First-principles data

crystal; space group; method; volume [Å³ per atom]
monoclinic ordered In₀.₃₇₅Ga₀.₆₂₅P₀.₅As₀.₅; No. 8; r2SCAN meta-GGA; 23